{"compound": "wurtzite InN", "system": "Pb replacing In", "method": "DD-RSH-CAM", "nearest-neighbor Pb-N distance (charge state +1) [Å]": 2.17, "displacement of Pb from the lattice site in charge state +1 [Å]": 0.01}